Computed values

We ran DFT (LDA) on orthorhombic Ga2IrSc (space group #63) (P = 6 GPa) and found that its density of states N(E) averaged over approximately EF ± 0.2 eV is 0.595 states/eV per atom.
We ran TM on PdGa (space group P213) and found that its density of states N(E) averaged over approximately EF ± 0.2 eV is 0.273 states/eV per atom.
We ran rVV10 on Sc2Ti2BiSb (space group I4mm) and found that its density of states N(E) averaged over approximately EF ± 0.2 eV is 1.180 states/eV per atom.
When rhombohedral In2SnTe4 (space group #166) is calculated with rVV10, the density of states N(E) averaged over approximately EF ± 0.2 eV is 0.360 states/eV per atom.
We ran DFT (LDA) on SrMgRh2Ge2 (space group P-3m1) (on the lattice of CaMgRh2Ge2) and found that its density of states N(E) averaged over approximately EF ± 0.2 eV is 0.506 states/eV per atom.
When Hf2TaN (space group Cmmm) is calculated with LDA (VWN), the density of states N(E) averaged over approximately EF ± 0.2 eV is 0.460 states/eV per atom.
We ran r²SCAN+rVV10 on tetragonal AlNi4Zn3 (space group #139) (P = 5 GPa) and found that its density of states N(E) averaged over approximately EF ± 0.2 eV is 0.322 states/eV per atom.
When monoclinic GeInSb (space group #8) is calculated with BEEF-vdW, the density of states N(E) averaged over approximately EF ± 0.2 eV is 0.608 states/eV per atom and the average vF is 8.666 10⁵ m/s.